First-principles data

Formula; Case; Theory; Remark; Result
second intermediate in the aqueous cleavage of the Si-O bond of Si(CH3)(OH)2-OSiH3 (a cluster model of a low-k organosilicate) by HF with H3PO4; "3 further explicit waters, etchant at 1 mol/L, its parts already together, associative path; at this point: adduct"; ωB97M-V/SMD//B3LYP-D4; -; "Si-O Wiberg bond order (bond to the leaving group) 0.31; intrinsic atomic orbital charge on the central Si 1.84 e; intrinsic atomic orbital charge on the leaving O -0.84 e; Si-F Wiberg bond order (new bond) 0.53"
Cu substituting for Co at the Σ11 (113)[1-10] symmetric tilt grain boundary in fluorite CoSi2; 2.13 solute atoms per nm²; LAK + Landauer transport; "the same calculation in r2SCAN missed its lab check on pure metals' clean boundaries; the solute hardly binds there; the solute's site lies off the boundary plane; may not be converged"; "specific resistance added to the clean boundary's -0.31 fΩ m²; specific resistance 1.76 fΩ m²; mean electron reflection probability 58.3 %; Landauer conductance per area 0.3317 ×10¹⁵ S/m²"